Calculated properties

Al3Cl4O4V (Fmm2) (on the lattice of Sc3VO4Cl4) was studied in r²SCAN+D3(BJ), where its largest single-site spin moment (m_max) equals 1.682 μB.

Within hybrid DFT (HSE06), BaFeZnF6 (P312) is found to have a largest single-site spin moment (m_max) of 3.635 μB.